{"compound": "tetragonal CsCl2", "space_group": "#139", "system": "under uniaxial strain of -0.5% in the [100] direction", "method": "DFT-r2SCAN", "remark": "without LO-TO splitting", "top zone-centre optical mode [cm-1]": 340}
{"compound": "hexagonal ordered ScSe0.5Te0.5", "space_group": "#194", "method": "WC", "V/N [A^3/atom]": 22.2}
{"compound": "tetragonal AuScBa2O4", "space_group": "#123", "system": "with the lattice vectors of Ba2ScAgO4", "method": "DFT-PBEsol", "calculated band gap [eV]": 1.87}
{"compound": "YRu2Sb2", "space_group": "I4/mmm", "method": "MS-PBEl", "V/N [A^3/atom]": 20.9}